First-principles data

trigonal GaIn2Te4 (P3m1) by r²SCAN → N(E) within ~0.2 eV of E_F 0.468 states/eV per atom
NaLiGa2Te4 (I-4), (100) surface, 13.5 Å film by HSE06@PBE → calculated lowest direct bandgap 2.270 eV
monoclinic Ag2CuSn (P2_1/m) by PBEsol+D3(BJ) → N(E) within ~0.2 eV of E_F 0.264 states/eV per atom
tetragonal Ag4HfS4 (I-42m) by revPBE → calculated width of the largest electronic gap close to E_F 1.413 eV, calculated energy gap between occupied and unoccupied states 1.413 eV